DFT results

* ZnCaSr₂ (P4mm): DFT-PBEsol resistivity times mean free path, ρλ (mean over directions) 22.36 10⁻¹⁶ Ω m², resistivity times mean free path, ρλ (in the basal plane) 23.17 10⁻¹⁶ Ω m², resistivity times mean free path, ρλ (along c) 20.90 10⁻¹⁶ Ω m², Poisson's ratio (Hill average) 0.226, longitudinal speed of sound in a polycrystal 3.436 km/s, transverse speed of sound in a polycrystal 2.045 km/s
* Ni₂TiCa (P4/mmm): DFT-PBEsol resistivity times mean free path, ρλ (mean over directions) 11.64 10⁻¹⁶ Ω m², resistivity times mean free path, ρλ (in the basal plane) 10.25 10⁻¹⁶ Ω m², resistivity times mean free path, ρλ (along c) 15.99 10⁻¹⁶ Ω m², Poisson's ratio (Hill average) 0.308, longitudinal speed of sound in a polycrystal 5.228 km/s, transverse speed of sound in a polycrystal 2.751 km/s
* NiZr₂Y (P4mm): DFT-PBEsol resistivity times mean free path, ρλ (mean over directions) 12.90 10⁻¹⁶ Ω m², resistivity times mean free path, ρλ (in the basal plane) 11.21 10⁻¹⁶ Ω m², resistivity times mean free path, ρλ (along c) 18.45 10⁻¹⁶ Ω m², Poisson's ratio (Hill average) 0.312, longitudinal speed of sound in a polycrystal 4.544 km/s, transverse speed of sound in a polycrystal 2.375 km/s
* RuW₂N (P6̄m2): DFT-PBEsol resistivity times mean free path, ρλ (mean over directions) 10.53 10⁻¹⁶ Ω m², resistivity times mean free path, ρλ (in the basal plane) 10.26 10⁻¹⁶ Ω m², resistivity times mean free path, ρλ (along c) 11.11 10⁻¹⁶ Ω m², Poisson's ratio (Hill average) 0.295, longitudinal speed of sound in a polycrystal 6.010 km/s, transverse speed of sound in a polycrystal 3.240 km/s
* Sc2WMo (P4mm): DFT-PBEsol resistivity times mean free path, ρλ (mean over directions) 14.66 10⁻¹⁶ Ω m², resistivity times mean free path, ρλ (in the basal plane) 12.32 10⁻¹⁶ Ω m², resistivity times mean free path, ρλ (along c) 23.70 10⁻¹⁶ Ω m², Poisson's ratio (Hill average) 0.262, longitudinal speed of sound in a polycrystal 4.738 km/s, transverse speed of sound in a polycrystal 2.692 km/s
* Ca2MgY (P4mm): DFT-PBEsol resistivity times mean free path, ρλ (mean over directions) 16.33 10⁻¹⁶ Ω m², resistivity times mean free path, ρλ (in the basal plane) 15.70 10⁻¹⁶ Ω m², resistivity times mean free path, ρλ (along c) 17.75 10⁻¹⁶ Ω m², Poisson's ratio (Hill average) 0.278, longitudinal speed of sound in a polycrystal 4.220 km/s, transverse speed of sound in a polycrystal 2.339 km/s
* PdPtTi₂ (P4/mmm): DFT-PBEsol resistivity times mean free path, ρλ (mean over directions) 6.497 10⁻¹⁶ Ω m², resistivity times mean free path, ρλ (in the basal plane) 6.782 10⁻¹⁶ Ω m², resistivity times mean free path, ρλ (along c) 5.992 10⁻¹⁶ Ω m², Poisson's ratio (Hill average) 0.323, longitudinal speed of sound in a polycrystal 5.229 km/s, transverse speed of sound in a polycrystal 2.673 km/s
* InAuPtLa (R3m): DFT-PBEsol resistivity times mean free path, ρλ (mean over directions) 12.84 10⁻¹⁶ Ω m², resistivity times mean free path, ρλ (in the basal plane) 10.87 10⁻¹⁶ Ω m², resistivity times mean free path, ρλ (along c) 20.18 10⁻¹⁶ Ω m², Poisson's ratio (Hill average) 0.355, longitudinal speed of sound in a polycrystal 3.269 km/s, transverse speed of sound in a polycrystal 1.552 km/s
* TiMoNi (I4mm): DFT-PBEsol resistivity times mean free path, ρλ (mean over directions) 11.02 10⁻¹⁶ Ω m², resistivity times mean free path, ρλ (in the basal plane) 9.528 10⁻¹⁶ Ω m², resistivity times mean free path, ρλ (along c) 16.06 10⁻¹⁶ Ω m², Poisson's ratio (Hill average) 0.406, longitudinal speed of sound in a polycrystal 5.631 km/s, transverse speed of sound in a polycrystal 2.245 km/s
* NbTaV (P3m1): DFT-PBEsol resistivity times mean free path, ρλ (mean over directions) 5.507 10⁻¹⁶ Ω m², resistivity times mean free path, ρλ (in the basal plane) 5.768 10⁻¹⁶ Ω m², resistivity times mean free path, ρλ (along c) 5.051 10⁻¹⁶ Ω m², Poisson's ratio (Hill average) 0.388, longitudinal speed of sound in a polycrystal 4.758 km/s, transverse speed of sound in a polycrystal 2.032 km/s
* Ti2PtAu (P4/mmm): DFT-PBEsol resistivity times mean free path, ρλ (mean over directions) 6.693 10⁻¹⁶ Ω m², resistivity times mean free path, ρλ (in the basal plane) 6.510 10⁻¹⁶ Ω m², resistivity times mean free path, ρλ (along c) 7.092 10⁻¹⁶ Ω m², Poisson's ratio (Hill average) 0.326, longitudinal speed of sound in a polycrystal 4.712 km/s, transverse speed of sound in a polycrystal 2.395 km/s
* CuAuMg₂ (P4/mmm): DFT-PBEsol resistivity times mean free path, ρλ (mean over directions) 8.992 10⁻¹⁶ Ω m², resistivity times mean free path, ρλ (in the basal plane) 9.005 10⁻¹⁶ Ω m², resistivity times mean free path, ρλ (along c) 8.966 10⁻¹⁶ Ω m², Poisson's ratio (Hill average) 0.324, longitudinal speed of sound in a polycrystal 4.073 km/s, transverse speed of sound in a polycrystal 2.081 km/s